Simulation summary

Calculations on an O atom (bonded to 3 Ga; 3.69 Å from the defect) at interstitial H (charge +1; as a hydroxyl; nearest metals Ga at 2.5 Å, Ga at 2.6 Å, In at 2.7 Å, In at 2.8 Å and In at 2.9 Å) in amorphous oxide of In and Ga in the atomic ratio 2:1 with LAK on r2SCAN geometries (remark: such values missed their lab check; a learned potential made the glass) yield a ¹⁷O NMR quadrupolar coupling parameter C_Q of 5.01 MHz.

With B2GP-PLYP-D3(BJ)//ωB97X-D3(BJ), we obtain for the gas-phase dissociation ZrCpCl2 → ZrCl2 + Cp (remark: not checked against measurements) a bond strength (BDE, 0 K) of 4.93 eV.

Calculations on an O atom (bonded to 1 Ga and 3 Zn; 3.68 Å from the defect) at an O vacancy holding two H (charge +2; as one H on metal and a hydroxyl; the missing O was bonded to 1 Ga and 2 Zn; nearest metals Ga at 1.8 Å, Zn at 1.9 Å, Zn at 2.9 Å, Ga at 3.3 Å and Zn at 3.4 Å) in In-Ga-Zn oxide (amorphous, 1:1:4 metal atomic ratio) with DFT (r2SCAN) (remark: such values missed their lab check; a learned potential made the glass) yield a ¹⁷O NMR quadrupolar coupling parameter C_Q of 1.98 MHz and an electric field gradient asymmetry parameter of 0.74.

With transition-state theory on r2SCAN-D4//PBE0-D3(BJ), we obtain for the gas-phase reaction GeH3(OiPr) → GeH4 + Me2CO (remark: not checked against measurements) a log10 of the HPL rate constant k∞ in s⁻¹ at 200 °C of -14.1, a log10 of the HPL rate constant k∞ in s⁻¹ at 300 °C of -9.4 and a log10 of the HPL rate constant k∞ in s⁻¹ at 400 °C of -6.1.

With r2SCAN+rVV10, we obtain for the reaction O-H* + (O)2Hf(NEtMe)2* → (O)3Hf(NEtMe)* + HNEtMe (later ligand exchange; following O-H* + Hf(NEtMe)4 → O-Hf(NEtMe)3* + HNEtMe and then O-H* + O-Hf(NEtMe)3* → (O)2Hf(NEtMe)2* + HNEtMe; the grafted Hf is bonded to three O of the surface) on hydroxylated (-111) surface of monoclinic HfO₂, bearing 2.3 terminal and 2.3 bridging OH groups per square nanometre (lateral cell area of 1.31 nm²) a zero-point energy correction to the activation energy of -0.09 eV and a ZPE(separated products) − ZPE(initial state) of 0.02 eV.

Calculations on the reaction Ru(PhEt)(Et-chd) → Ru(PhEt)* + Et-chd* (Ru(PhEt)(Et-chd) = (1-ethyl-1,4-cyclohexadiene)(ethylbenzene)ruthenium) at a full inhibitor layer of bis(dimethylamino)dimethylsilane (bound by SiMe2(NMe2)2 → SiC4H12N* + C2H6N*; 1.1 per nm²), less one molecule per cell, on bare TiN(100) (1.78 nm² cell) with rev-vdW-DF2//r2SCAN+rVV10 (remark: not checked against measurements; from a constrained structure, not a true saddle; its electronic state is in doubt) yield a TS energy relative to separated reactants of -0.25 eV, a reaction barrier from the adsorbed state of 0.73 eV and an E_TS(inhibited) − E_TS(uninhibited), each at its best site of -0.64 eV.

With PBEsol (partly with r2SCAN force constants) + T-matrix and Boltzmann transport, we obtain for a hydrogen interstitial (Hᵢ) in 3C-SiC (charge state -1, free-carrier scattering neglected) (remark: the same calculation in r2SCAN missed its lab check on dopants that give free carriers; the defect's scattering is probably a little low; may not be converged in the phonon mesh) a k_L (300 K, defect conc. 1e17 cm⁻³) of 482 W/mK, a κ_L at 300 K with 1 × 10¹⁸ defects/cm³ of 478 W/mK, a lattice heat conductivity for 1 × 10¹⁹ defects per cubic centimeter at 300 K of 446 W/mK, a k_ph (300 K, defect conc. 1e20 cm⁻³) of 323 W/mK and a lattice part of the thermal conductivity at 300 K with 1 × 10²¹ defects per cm³ of 168 W/mK.

With ωB97X-D3(BJ), we obtain for gaseous Sb(NMe2)⁻ (doublet, anion of: (dimethylamido)antimony) a zero-point energy correction of 2.194 eV.

Calculations on In substituting for Al at the 180° domain wall on (10-10) in wurtzite AlN (zigzag inversion domain wall IDB*, defect charge 0, one defect in every 93 Å² of wall plane) with PBEsol on r2SCAN+rVV10 geometries (remark: not checked against measurements) yield a defect-to-DW binding energy (positive means attraction) of 0.002 eV and an absolute value of the defect energy difference between the two domains of 0.000 eV.

With r2SCAN+rVV10, we obtain for H₂O on α-quartz SiO₂(0001) with a surface F density of 9.7 nm⁻² (molecularly adsorbed at 0.70 per nm²) a min. d(H···F), H-bond with the adsorbed molecule's O-H as the donor of 2.01 Å and a largest change in d(O–H) from the free to the adsorbed molecule of 0.002 Å.

With transition-state theory on RPBE with PBEsol's prefactor, we obtain for a single Mo adatom on Cu(100) with Co in a quarter of its top layer (remark: not checked against measurements; functionals disagree on its spin; the added element's arrangement is assumed) a per-path rate constant for hopping in the lowest-barrier direction at 25 °C of 6.4e-06 s⁻¹, a per-path rate constant for hopping in the lowest-barrier direction at 100 °C of 0.027 s⁻¹, a per-path rate constant for hopping in the lowest-barrier direction at 250 °C of 350 s⁻¹ and a per-path rate constant for hopping in the lowest-barrier direction at 400 °C of 68000 s⁻¹.

With ωB97M-V//ωB97X-D3(BJ), we obtain for the gas-phase dissociation phenol⁺ → C6H5O⁺ (SMILES Oc1[c]cccc1) + H (remark: not checked against measurements) a D(0 K) of 4.93 eV.